Simulation summary

We ran HSE06 hybrid DFT on triclinic Tl₃GeTe₃ [P1̄, #2] and found that its calculated direct gap E_g^dir is 1.24 eV.
When FeGa2Se4 [P-3m1] is calculated with HSE06 hybrid DFT, the calculated direct gap E_g^dir is 1.51 eV.
When tetragonal K₃NaSn₃Se₈ [P4/nbm, #125] is calculated with HSE06 hybrid DFT, the calculated direct gap E_g^dir is 2.40 eV.
We ran HSE06 hybrid DFT on spinel nickel orthogermanate and found that its calculated direct gap E_g^dir is 3.88 eV.